Calculated properties

PtAu2AgIn2 [R3m] | DFT-HSE06 | N(E) within ~0.2 eV of EF 0.317 states/eV per atom